{"formula": "AlCl3 adsorbed on an aluminum-terminated RuAl(100) slab precovered with 13.0 fluorine atoms per nm²", "case": "simulation cell of 1.07 nm² in the surface plane", "xc": "rev-vdW-DF2", "remark": "the surface itself rearranges; the layer rearranges into a higher form than its reference, and a lower one may exist", "nearest-neighbour Cl_ads–Al_surf distance [angstrom]": 2.38, "longest intra-adsorbate Al-Cl bond length [angstrom]": 2.27}
{"formula": "BCl3 on fluorinated α-Al2O3(1-102) with 8.2 nm⁻² terminal F and 8.2 nm⁻² bridging F", "case": "coverage 0.82 × 10¹⁴ cm⁻², molecular state", "xc": "r²SCAN+rVV10", "remark": "the surface is metastable, as it has a lower form; a bond of the surface opens", "shortest interfacial Cl-Al bond, adsorbate Cl to substrate Al [angstrom]": 2.37, "maximum change in B–Cl bond length upon adsorption [angstrom]": 0.102}
{"formula": "chlorine adatom on Al-terminated Al3Ta(110) bearing 17.2 preadsorbed Al atoms per square nanometre", "case": "simulation cell of 1.4 nm² in the surface plane", "xc": "rev-vdW-DF2", "nearest-neighbour Cl_ads–Al_surf distance [angstrom]": 2.37}